With r2SCAN meta-GGA, we obtain for CaAgI2Br (C2) (remark: without LO-TO splitting) a highest phonon wavenumber at q = 0 (without LO–TO splitting) of 184 cm-1.
With HSE06 hybrid DFT, we obtain for cubic LaSn$_{2}$ (Fd$\bar{3}$m) an electronic density of states near the Fermi level (within about 0.2 eV) of 0.818 states/eV per atom.
Calculations on rhombohedral Ca$_{2}$Zn$_{3}$S$_{5}$ (R3m) with PET-MAD-S 1.6 (machine-learned potential) yield a volume of 23.6 A^3/atom.
With GGA-PBEsol, we obtain for InAl5As3P3 (P3m1) (-2% biaxial strain in the (0001) plane) a volume of 21.8 A^3/atom.